Computed values

Formula; Space group; Case; Theory; Remark; Result
RbKHfCl6; I-4; -; LAK; doubtful; harmonic mean of the directional hole effective masses 2.044 m0
monoclinic W4Se5Te3; Cm; +3.6% uniaxial strain parallel to [010]; HSE06@PBE; -; calculated smallest direct gap 1.380 eV
orthorhombic RhNiCu2Al4; Imm2; -; optPBE-vdW; doubtful: it includes the strain energy of another functional's geometry; ΔE vs. Amm2 order 5.772 meV/atom
FeCoPtNi5; Pmm2; -; GGA-PBEsol; -; cell volume per atom 11.2 Å^3/atom
RuO4; C2/c; +1% biaxial strain in the (001) plane; HSE06+D3; -; cell volume per atom 16.6 Å^3/atom
Na2Bi2O2SSe; Cmm2; Cmm2 order; GGA-PBEsol; doubtful: it relaxed to a cell whose proportions differ from the given one's by over 8%; calculated electronic band gap 1.05 eV
orthorhombic SrCoIn; Pnma; lattice parameters set to SrIrIn values; GGA-PBEsol; -; calculated electronic band gap 0.00 eV
tetragonal Cd3S2Se; P-4m2; -; r²SCAN; -; harmonic mean of the directional hole effective masses 0.349 m0
orthorhombic Os4O5; Cmcm; lattice parameters set to Fe4O5 values; HSE12s; -; average DOS within approximately ±0.4 eV of the Fermi level 0.395 states/eV per atom
rhombohedral CuGePSe; R3m; +0.75% biaxial strain parallel to (10-10); r²SCAN; -; "average DOS within approximately ±0.2 eV of the Fermi level 0.134 states/eV per atom; strain energy 0.860 meV/atom; direction-averaged in-plane stress σ_ip (positive for tension) 1.005 GPa"
tetragonal RbKCu2C4; P-4m2; pressurized to 6 GPa; LDA; -; harmonic mean of the directional hole effective masses 2.713 m0
trigonal CoNi2Sn3; P-3m1; lattice parameters set to CoNi2Al3 values; PET-OMat-S (machine-learned potential); -; "elastic constant C44 81.53 GPa; ν_VRH 0.406; longitudinal sound velocity v_l (polycrystalline) 6.833 km s⁻¹; transverse sound velocity v_t of the polycrystalline aggregate 2.713 km s⁻¹; Debye temperature Θ_D from the average sound velocity 400.6 K"